Simulation summary

Formula; Space group; Method; Calculated energy gap [eV]
SbTe; Imm2, #44; hybrid DFT (HSE06); 0.00